compound; symmetry; system; theory; 50% thermal conductivity accumulation frequency [cm^-1]; 90% thermal conductivity accumulation frequency [cm^-1]
LaAuOS; Cmme; at 600 K; DFT (r2SCAN); 54; 337
RbLaMo2O8; P4/nnc; at 300 K; DFT (r2SCAN); 50; 166